DFT results

1. LaAu3I6 (R-3, No. 148): r2SCAN+rVV10 density ρ 6.37 g/cm³, energy relative to competing phases 100 meV atom⁻¹, cohesive energy of the solid 3.07 eV/atom
2. Cs2SnGeBr6 (Cm, No. 8): r2SCAN+rVV10 density ρ 4.22 g/cm³, energy relative to competing phases 21 meV atom⁻¹, cohesive energy of the solid 3.09 eV/atom
3. 1111-type SrFeAsF: r²SCAN shear modulus μ 39.8 GPa, elastic modulus 100 GPa
4. FeAu3Cl6 (P312, No. 149): r2SCAN+U+rVV10 ΔE_f -0.55 eV/atom
5. Na3Mn4Sb4 (I4mm, No. 107): r²SCAN density ρ 4.45 g/cm³, cohesive energy of the solid 2.79 eV/atom, total density of states (TDOS) at E_F 0.344 per eV per atom
6. CuHgO2 (P21/c): r2SCAN+rVV10 mean atomic volume 12.7 Å³ per atom
7. Mn2ZnPo4 (Fd-3m, No. 227), transition: Curie: PBE force theorem, mean field Curie temperature T_C in the mean-field approximation (force theorem) 321 K
8. V2CH (Pbcn, No. 60): r²SCAN B_0 270 GPa
9. TaNbAs (P-3m1, No. 164): GGA-PBE mean atomic volume 18.0 Å³ per atom
10. CoOF (Pmn21): r2SCAN+U mean atomic volume 10.5 Å³ per atom
11. NiGaO(PO4) (C2/m, No. 12): r²SCAN ΔE_f -2.02 eV/atom
12. ordered LuSn1.5Ge0.5 (Pmma, No. 51): r²SCAN mean atomic volume 23.8 Å³ per atom
13. LiCoSe (Pmma): r²SCAN max. atomic moment 1.89 Bohr magnetons, spontaneous magnetization 0.00 T, absolute DOS spin polarization at E_F 0.0 %, FM stabilisation energy against the most favourable competing order -10.1 meV per magnetic atom
14. LiBF4 (Cmcm, No. 63): GGA-PBE density ρ 2.33 g/cm³, cohesive energy of the solid 5.04 eV/atom; vs experiment: LiBF4 (P3121): density 1.967 g/cm³
15. ZnMn2Cl6 (Pnnm): a study of an altermagnet's splitting in HSE06 (with r2SCAN+U+rVV10's k-mesh correction) HSE06 mean altermagnetic band splitting 0.088 eV
16. LuPt2Si2 (C2/m, No. 12): r²SCAN ΔE_f -1.05 eV/atom